Q: What does r2SCAN+rVV10 give for the reaction Si-C + HCl → Si-Cl + H-C of one molecule with one Si-C bond in hydrogenated a-SiCN containing 39 atom % H (Si₃₆N₂₂C₂₈H₅₄ supercell) (once the molecule has reacted with one 1.87 Å bond taken as typical, where the attacked silicon was bonded to 1 N and 3 C and the departing carbon to 2 H and 2 Si, making angles of 105°, 113° and 117° with the bond) (remark: the glass is a bond-switching model)?
A: The Bader effective charge of the Si being attacked is 2.85 e, the partial charge (Bader) on the leaving C is -0.73 e, the net Bader charge on the reacting molecule's Cl is -0.77 e and the Bader charge on the transferred H atom is -0.03 e.